Computed values

Compound; Space group; Case; Functional; Remark; Result
Co3Si; Pm-3m; -; PBEsol; -; enthalpy of formation -0.3 eV/atom
Mo2Hg2O7; P-1; potassium-on-mercury substitution (K_Hg) (site 2 of 2), 1 of 8 replaced; HSE06; -; "calculated widest gap in the density of states around EF 1.204 eV; calculated HOMO-LUMO energy gap ΔEHL 1.134 eV; total magnetization of the cell 1 μ_B; maximum spin magnetic moment on a single atom 0.269 μ_B"
MgCd3O4; Cmmm; -; r2SCAN; -; "length of lattice vector a 6.524 angstrom; b lattice parameter 9.219 angstrom; lattice constant c 3.245 angstrom"
Hf3S4Se2; P31m; 2D sheet, 4L; LDA; -; calculated band gap 0.8 eV
Al2Cu2Se3Te; C2; bismuth-on-selenium substitution (Bi_Se) (site 2 of 2), 1 of 12 replaced; rev-vdW-DF2; doubtful: it includes the strain energy of another functional's geometry; energy of substitution 2.4 eV
Hf2Nb2CN2; Imm2; (100) surface, 8.8 Å film; PBEsol; -; N(E) within ~0.2 eV of EF 0.475 states/eV per atom
B2 NiMn; Pm-3m; Bi substituting for Ni, 6.25% Bi; PBEsol+DMFT; -; "largest local d moment surviving at long times in the paramagnet 3.554 μ_B; largest instantaneous d-electron local moment 3.704 μ_B"
Ga12FeMn; Amm2; -; r2SCAN; -; "length of lattice vector a 8.931 angstrom; b lattice parameter 7.400 angstrom; lattice constant c 6.490 angstrom"